Calculated properties

Ir4CoRu4 in Imm2 by PBEsol+DMFT => largest local d moment surviving at long times in the paramagnet 0.297 μ_B, instantaneous d-shell moment (maximum over sites) 1.569 μ_B, ratio of the quasiparticle effective mass to the band mass 1.204
CaRuGa2 (100) in Pnma, 11.0 Å thin film by HISS => computed bandgap 0.00 eV